Calculated properties

Formula, Space group, Case, Method, Remark, Total magnetic moment per atom [μB/atom]
Zr2OsCo, No. 166, under biaxial strain of -1.5% in the (110) plane, PBEsol, not the ground state, 0.0